harmonic transition-state theory on r2SCAN+rVV10//rev-vdW-DF2 predicts that the reaction Ni(tmeda)Cl* + Al(CH3)3Cl* → Ni(tmeda)(CH3)Cl* + Al(CH3)2Cl* on Al/Ni-terminated NiAl(110) (tmeda: tetramethylethylenediamine) (remark: the same calculation in rev-vdW-DF2 missed its lab check on barriers; a lower minimum lies just before the saddle; only an estimate, as no saddle converged; further bonds break past the saddle) has a log₁₀(k1/s⁻¹), forward step, per site with θ = 1 for each adsorbed reactant, T = 200 °C of 2.8, a log₁₀(k1/s⁻¹), forward step, per site with θ = 1 for each adsorbed reactant, T = 300 °C of 4.5 and a log₁₀(k1/s⁻¹), forward step, per site with θ = 1 for each adsorbed reactant, T = 400 °C of 5.7.
DFT (r2SCAN) gives substitutional W on the Al site at the Al3Sc(111)/Ti(0001) coincidence interface (interfacial solute density of one atom per 0.87 nm², 1:4 surface cells in coincidence at 0°, titanium layer strained by -1.6% and -1.6%) (remark: this method missed its lab check; an idealized interface, with no sites tried inside the Ti; the conductor would break within itself first) a change in ideal work of separation per segregant atom, Rice-Wang thermodynamic model, segregant on the Ti fracture surface (negative if embrittling) of 2.63 eV and a change in work of separation per unit area (solute on the Ti fracture surface) of 0.49 J/m2.
DFT (r2SCAN) predicts that an O atom (bonded to 2 In and 1 Ga; 2.30 Å from the defect) at interstitial H (charge +1; as a hydroxyl; nearest metals Ga at 2.4 Å, In at 2.6 Å, Ga at 3.1 Å, Ga at 3.2 Å and In at 3.2 Å) in amorphous In-Ga-O with In:Ga = 1:2 (remark: not checked against measurements; a learned potential made the glass; includes a lasting rearrangement of the glass; without the cell's charged background, about 0.2 eV higher per unit of positive charge; with the core hole its sign may differ) has an initial-state O 1s binding energy relative to the average for oxygen in the defect-free film of 0.30 eV and an initial-state oxygen 1s core-electron binding energy minus that of the same atom without the defect of 0.13 eV.
optB88-vdW//rev-vdW-DF2 gives the reaction SiBrI3* → SiI3* + Br* on Si-terminated HfSi(210) (axes b < c < a) (remark: the same calculation in rev-vdW-DF2 missed its lab check; it probably has a faster way to split; a reactant or product has no intact minimum) an energy of the activated complex relative to the reactant in the gas phase of -3.33 eV.
LDA + Kubo-Greenwood on PBEsol geometries gives randomly distributed Cu_Ru substitutional defects in Ru (space group P6_3/mmc) (concentration of 6.2 per 100 host sites, no thermal vibrations, isotropic average) a residual electrical resistivity of 26.2 μΩ-cm and a residual resistivity per unit defect concentration of 4.2 μΩ cm per % of sites.
r2SCAN+rVV10//rev-vdW-DF2 gives the ALD surface step RhCl(PF3)2* + Si* → Rh(PF3)2* + SiCl* on Rh(211) with 4.5 nm⁻² of preadsorbed Si (A = 1.78 nm²) (remark: the same calculation in rev-vdW-DF2 missed its lab check on clean surfaces' barriers; the clean surface was searched harder than the layer; the slab's lower magnetic state isn't used; the clean surface's cell may differ in width) a difference in gas-referenced transition-state energy between the covered and clean surfaces (covered − clean) of 0.10 eV.
hybrid DFT (HSE06) gives Li_{i}-La_{Hf} in m-HfO2 (ground-state structure at each charge state q) (remark: not checked against measurements) a lowest eigenvalue of the elastic dipole tensor in charge state 0 (positive for lattice expansion) of 18.6 eV, an intermediate eigenvalue of the elastic dipole tensor in charge state 0 (positive for lattice expansion) of 23.8 eV and a maximum eigenvalue of the elastic dipole tensor Pij for q = 0 (positive = expansive) of 30.2 eV.
DFT (r2SCAN) predicts that an ordered alloy with B on 1 of 16 Ge sites in Ge (space group Fd-3m) (neutral Ge15B cell of symmetry F-43m, in shear on (111) along [11-2], other stresses relaxed) has a strain energy at 1.4% shear strain of 0.6 meV/atom, a strain energy at 3.5% shear strain of 3.5 meV/atom, a strain energy at 7% shear strain of 13.5 meV/atom, a strain energy at 10.5% shear strain of 29.5 meV/atom, a strain energy at 14% shear strain of 51.2 meV/atom and a strain energy at 17.5% shear strain of 77.7 meV/atom.